First-principles data

1. Ru(acac)2* + O* → Ru(CH3C(O)CHC(CH2)O)(acac)* + OH* on Ru(0001), acac: acetylacetonate: optB88-vdW//rev-vdW-DF2 (remark: the same calculation in rev-vdW-DF2 missed its lab check) activation barrier with respect to the separately adsorbed reactants 1.22 eV
2. elementary step Mo(CO)6* + O* → Mo(CO)5* + CO2* on Mo(111): rev-vdW-DF2 (remark: this method missed its lab check; a lower minimum lies just before the saddle) activation barrier with respect to the separately adsorbed reactants 1.35 eV
3. reaction of adsorbed SiCl with adsorbed H to form adsorbed HCl and adsorbed Si on iridium (111): optB88-vdW//rev-vdW-DF2 (remark: the same calculation in rev-vdW-DF2 missed its lab check) activation barrier with respect to the separately adsorbed reactants 1.83 eV
4. the reaction Rh(cod)(Cp)* + O* → Rh(cyclo[CCH2CH2CHCHCH2CH2CH])(Cp)* + OH* on Rh(211), cod: 1,5-cyclooctadiene: optB88-vdW//rev-vdW-DF2 (remark: the same calculation in rev-vdW-DF2 missed its lab check) activation barrier with respect to the separately adsorbed reactants 0.73 eV
5. acac_ad + CH3CH2OH_ad → Hacac_ad + CH3CH2O_ad on the (111) surface of Ni, Hacac: acetylacetone (enol), acac: acetylacetonate: optB88-vdW//rev-vdW-DF2 (remark: the same calculation in rev-vdW-DF2 missed its lab check; a lower minimum lies just before the saddle) activation barrier with respect to the separately adsorbed reactants 0.15 eV
6. the reaction Ti(CH3)Cl3* + SiH3* → Ti(CH3)Cl2* + SiH3Cl* on Si-terminated C49-TiSi2(021) (axes a < c < b): optB88-vdW//rev-vdW-DF2 (remark: the same calculation in rev-vdW-DF2 missed its lab check; the barrier may be too low, as DFT didn't follow the whole path; DFT didn't follow the whole path) activation barrier with respect to the separately adsorbed reactants 1.27 eV
7. elementary step CH3C(CH2)CH2* + O* → CH3C(CH)CH2* + OH* on W(110): rev-vdW-DF2 (remark: this method missed its lab check) activation barrier with respect to the separately adsorbed reactants 1.39 eV